According to rev-vdW-DF2, CsLiI₂ (space group P4/nmm) has an electron effective mass m* of 0.30 m0.

According to r²SCAN+D4, the point defect Tl_Hg in AgHg₂BS₄ (space group Pmn2₁) (1 in 8) has a total spin magnetic moment of the cell of 0.926 μ_B and a maximum spin magnetic moment on a single atom of 0.170 μ_B.

According to MS0, BeTl₂SiTe₄(100) (space group I4̄2m) (12.5 Å film) has an ionization potential (IP) of 5.50 eV.

At the PBEsol level, MnFe₃Au₈Zn₄ (space group Pm3̄m) shows a mixing energy relative to MnAu₂Zn and FeAu₂Zn in the Fm3̄m structure of -4.977 meV atom⁻¹.